Computed values

Calculations on BaSrHfSe₄ in Pm with DFT (LDA) (remark: doubtful: it includes the strain energy of another functional's geometry) yield a formation energy per atom of -1.64 eV/atom.